DFT results

[PBEsol] Si: silicon with 2 N and 1 H added, in charge state +1, structure e4abc1: E − E_start = -0.81 eV